Simulation summary

r2SCAN run on BaIr4In2Ge4 (No. 121) finished: magnitude of CQ(Ir) = 317 MHz, highest zero-field quadrupole resonance frequency of the Ir nuclei = 159 MHz
r2SCAN run on MnIr4CuGa2 (P4/mmm) finished: magnitude of CQ(Ir) = 66.8 MHz, highest zero-field quadrupole resonance frequency of the Ir nuclei = 36.7 MHz
r2SCAN+rVV10 run on KAuTe (No. 51) finished: magnitude of CQ(Au) = 533 MHz, highest zero-field quadrupole resonance frequency of the Au nuclei = 280 MHz
r2SCAN run on Ba2AuZn7 (P-4m2) finished: magnitude of CQ(Au) = 230 MHz, highest zero-field quadrupole resonance frequency of the Au nuclei = 115 MHz
r2SCAN run on PtAgAuZn (No. 99) finished: magnitude of CQ(Au) = 101 MHz, highest zero-field quadrupole resonance frequency of the Au nuclei = 50.6 MHz
r2SCAN run on NiIrGe2 (No. 11) finished: magnitude of CQ(Ir) = 323 MHz, highest zero-field quadrupole resonance frequency of the Ir nuclei = 163 MHz
r2SCAN run on BaAuIn2 (Cmcm) finished: magnitude of CQ(Au) = 125 MHz, highest zero-field quadrupole resonance frequency of the Au nuclei = 67.1 MHz
r2SCAN run on Sr6NiPd (No. 163) finished: magnitude of CQ(Ni) = 0.175 MHz, highest zero-field quadrupole resonance frequency of the Ni nuclei = 0.087 MHz, EFG tensor eigenvalue Vzz for Pd = 0.74 ×10²¹ V/m², ηQ(Pd) = 0.00, magnitude of CQ(Pd) = 11.9 MHz, highest zero-field quadrupole resonance frequency of the Pd nuclei = 3.56 MHz
r2SCAN run on K6Au2HgO (No. 12) finished: magnitude of CQ(Hg) = 196 MHz, highest zero-field quadrupole resonance frequency of the Hg nuclei = 100 MHz
r2SCAN run on NiIr2Zn8 (No. 71) finished: magnitude of CQ(Ir) = 344 MHz, highest zero-field quadrupole resonance frequency of the Ir nuclei = 198 MHz
r2SCAN+rVV10 run on La2IrTe (No. 166) finished: magnitude of CQ(Ir) = 181 MHz, highest zero-field quadrupole resonance frequency of the Ir nuclei = 90.7 MHz
r2SCAN run on Ca2Au2Sn (C2/c) finished: magnitude of CQ(Au) = 507 MHz, highest zero-field quadrupole resonance frequency of the Au nuclei = 256 MHz
r2SCAN run on Ti2AuAl (No. 123) finished: magnitude of CQ(Au) = 362 MHz, highest zero-field quadrupole resonance frequency of the Au nuclei = 181 MHz
r2SCAN+rVV10 run on BaLa2O2 (No. 139) finished: magnitude of CQ(La) = 28.5 MHz, highest zero-field quadrupole resonance frequency of the La nuclei = 6.11 MHz, EFG tensor eigenvalue Vzz for O = 0.27 ×10²¹ V/m², ηQ(O) = 0.00, magnitude of CQ(O) = 0.168 MHz, highest zero-field quadrupole resonance frequency of the O nuclei = 0.050 MHz
r2SCAN run on ScAuAs2 (No. 129) finished: magnitude of CQ(Au) = 136 MHz, highest zero-field quadrupole resonance frequency of the Au nuclei = 68.2 MHz
r2SCAN run on BaCa2Au (No. 63) finished: magnitude of CQ(Ca) = 0.425 MHz, highest zero-field quadrupole resonance frequency of the Ca nuclei = 0.087 MHz, EFG tensor eigenvalue Vzz for Au = 12.9 ×10²¹ V/m², ηQ(Au) = 0.60, magnitude of CQ(Au) = 170 MHz, highest zero-field quadrupole resonance frequency of the Au nuclei = 90.0 MHz
r2SCAN run on Ca3PdAu (No. 14) finished: magnitude of CQ(Au) = 145 MHz, highest zero-field quadrupole resonance frequency of the Au nuclei = 73.7 MHz
r2SCAN run on MnAuZn3 (No. 63) finished: magnitude of CQ(Au) = 101 MHz, highest zero-field quadrupole resonance frequency of the Au nuclei = 50.8 MHz
r2SCAN run on SmIr3B2 (No. 191) finished: magnitude of CQ(B) = 0.251 MHz, highest zero-field quadrupole resonance frequency of the B nuclei = 0.125 MHz
r2SCAN run on MgAu2In (No. 59) finished: magnitude of CQ(Au) = 31.0 MHz, highest zero-field quadrupole resonance frequency of the Au nuclei = 15.6 MHz, ηQ(In) = 0.08
r2SCAN+rVV10 run on Cs2NbAt2Br4 (I4/mmm) finished: magnitude of CQ(Br) = 119 MHz, highest zero-field quadrupole resonance frequency of the Br nuclei = 60.4 MHz
r2SCAN+rVV10 run on HgAu2Se2 (No. 12) finished: magnitude of CQ(Au) = 643 MHz, highest zero-field quadrupole resonance frequency of the Au nuclei = 322 MHz
r2SCAN run on GaAlO2 (No. 166) finished: magnitude of CQ(Al) = 3.07 MHz, highest zero-field quadrupole resonance frequency of the Al nuclei = 0.922 MHz
r2SCAN run on Rb4IrO5 (No. 79) finished: magnitude of CQ(Ir) = 1170 MHz, highest zero-field quadrupole resonance frequency of the Ir nuclei = 585 MHz